First-principles data

DFT-HSE06 predicts that Hf-site Co (Co(Hf)) in m-hafnium oxide (charge -1, spin 2, about C1 symmetry, nucleus: Hf with 7 O at 2.04 to 2.26 Å, 3.81 Å from the atom with the most spin) (remark: hardly checked against measurements for such a metal; the isotropic part lacks core polarization) has a principal component of A(¹⁷⁷Hf) with the smallest absolute value of 5.60 MHz, a principal component of A(¹⁷⁷Hf) with the second-largest magnitude of 5.65 MHz and a ¹⁷⁷Hf principal hyperfine coupling constant (largest in magnitude) of 7.20 MHz.